{"compound": "Na2Mg2CS", "space_group": "P4mm, no. 99", "method": "HSE06@PBE", "calculated E_g [eV]": 1.37}